Computed values

r2SCAN+rVV10 run on AlAs (110) surface, otherwise clean, reaction AsH2* + H* → AsH* + H2(g) (elimination from an adsorbed fragment; the group's H leaves with the other site's H, and its As atom bonds to that site) at two bonded surface atoms (Al-AsH2 and As-H), surface cell area 1.36 nm² finished: bond distance of the new As-As bond in the product state = 2.59 Å
HISS run on an O dangling bond (backed by one Si) with added H near the interface of amorphous SiO2 on monolayer MoS2, 0.7 Å into the amorphous SiO2 from interface 2 (remark: one site in one model; includes a wider rearrangement of the stack; a lower structure may be missing; the same calculation in HSE06 missed its lab check) finished: binding energy (positive if bound) relative to a free H atom, Fermi level at mid-gap of monolayer MoS₂ = 4.88 eV, atomic H binding energy (positive if bound), EF at the CBM of single-layer MoS₂ = 3.80 eV